DFT results

Calculations on In3GaAl2Sb6 (space group Pm) with MS1 yield a calculated bandgap energy of 0.3 eV.
With rMS-RPBEl, we obtain for trigonal SnTe$_{8}$VW$_{2}$ (space group P3m1) a calculated bandgap energy of 0.0 eV.
Calculations on tetragonal Au$_{3}$NbTe$_{4}$ (space group P$\bar{4}$2m) with PBEsol+DMFT yield a calculated bandgap energy of 0.0 eV.
With N12-SX, we obtain for tetragonal As$_{4}$BGa$_{2}$In (space group P$\bar{4}$m2) a calculated bandgap energy of 1.0 eV.
Calculations on rhombohedral Br$_{2}$Pb$_{2}$Se (space group R$\bar{3}$m) with rev-vdW-DF2 yield a calculated bandgap energy of 1.4 eV.
With HSE, we obtain for tetragonal CdMgRh$_{8}$Sn$_{2}$Zn$_{4}$ (space group I4/mmm) a calculated bandgap energy of 0.0 eV.
With HSE06@PBE, we obtain for LaLuAl2O6 (space group R32) a calculated bandgap energy of 7.1 eV.
With TASK, we obtain for tetragonal Ca$_{2}$GaLi$_{4}$Zn$_{3}$ (space group P$\bar{4}$m2) (at the lattice parameters of Ca$_{2}$Au$_{4}$Zn$_{3}$Ga) a calculated bandgap energy of 0.0 eV.